Calculated properties

Compound	Symmetry	Case	Functional	Remark	Result
HCOOH(ads) → CHOH(ads) + O(ads) on Rh(111) at a PF₃ precoverage of 3.0 nm⁻²	-	in-plane cell area 1.01 nm²	optB88-vdW//rev-vdW-DF2	the same calculation in rev-vdW-DF2 missed its lab check on clean surfaces' barriers; an adsorbed state may be short-lived; the barrier may be too high, as the path starts above the reactants' lowest state	reverse activation energy relative to the separately adsorbed products 0.74 eV
beta-silicon nitride	-	Rhᵢ center, charge +2, spin 1/2, about Ci symmetry, nucleus: N with 3 Si at 1.75 to 1.76 Å and 1 Rh at 2.49 Å, 2.49 Å from the atom with the most spin, mean of 2 alike	r2SCAN on HSE06 geometries	in a test radical the isotropic part was over 25% off the all-electron value	isotropic ¹⁴N hfcc 18.8 MHz; ¹⁴N dipolar HFCC A_dip (A∥ = A_iso + 2A_dip) 5.80 MHz
Al(CH₃CH(CH₂)CH₃)3* on Al/Ru-terminated RuAl(110)	-	-	optB88-vdW//rev-vdW-DF2	the same calculation in rev-vdW-DF2 missed its lab check on binding energies	G_ads (harmonic), 10 Pa, 200 °C -1.18 eV; G_ads (harmonic), 10 Pa, 300 °C -0.85 eV; G_ads (harmonic), 10 Pa, 400 °C -0.53 eV
loss of C₂H₅ from adsorbed Al(C₂H₅)₃, giving Al(C₂H₅)₂* and C₂H₅*, on Al-terminated Al₃Ti(110) already carrying 2.9 N(CH₃)₂ per nm²	-	in-plane cell area 1.4 nm²	harmonic transition-state theory on RPBE//rev-vdW-DF2	it may split as it lands; may be too fast, as any rise to the separated fragments isn't counted; the reactant is unbound in this method, so this means little	log₁₀ of the forward rate constant k_f (s⁻¹) at 200 °C 3.2; log₁₀ of the forward rate constant k_f (s⁻¹) at 300 °C 4.6; log₁₀ of the forward rate constant k_f (s⁻¹) at 400 °C 5.5
α-quartz SiO2(10-10) with 7.6 vicinal silanols per nm²	-	etch step (*O)3Si(OH) + HCl(g) → (*O)2SiCl(OH) + *OH (HCl breaking the Si-O back bond), 1.31 nm² cell	HSE06-D3(BJ)//r2SCAN+rVV10	r2SCAN+rVV10 missed its lab check on barriers	E_a (from the adsorbed state) 2.21 eV; ΔE‡ measured from the separated reactants 1.79 eV; reverse barrier 0.72 eV
amorphous Ga-Zn-O with Ga:Zn = 1:2	-	O atom (bonded to 1 Ga and 2 Zn; 2.79 Å from the defect) at an O vacancy (charge +2; the missing O was bonded to 1 Ga and 3 Zn; nearest metals Zn at 2.1 Å, Ga at 2.3 Å, Zn at 2.5 Å, Zn at 2.7 Å and Zn at 2.9 Å)	HSE06 on r2SCAN geometries	such values missed their lab check; a learned potential made the glass; includes a lasting rearrangement of the glass	oxygen-17 quadrupolar coupling C_Q 5.23 MHz
gas-phase reaction LaCp2(OiPr) → LaCp2 + OiPr	-	-	a collision-limit estimate on r2SCAN-D4//PBE0-D3(BJ)	not checked against measurements	log₁₀ of the upper-bound high-pressure-limit rate coefficient in s⁻¹ at 200 °C -31.0; log₁₀ of the upper-bound high-pressure-limit rate coefficient in s⁻¹ at 300 °C -22.2; log₁₀ of the upper-bound high-pressure-limit rate coefficient in s⁻¹ at 400 °C -16.0
cubic magnesium oxide (MgO)	Fm3̄m	struck Mg lattice atom, E_recoil = 74 eV, single run, T = 0 K, N = 184 atoms, CN = 6 (O), PKA direction [-1 0.09 0.76], 37° off the PKA→O bond vector, impact parameter b = 0.5 Å to Mg 2.9 Å ahead	r2SCAN molecular dynamics	-	ΔE_pot at 33.83 fs (relative to the pristine crystal) 33.04 eV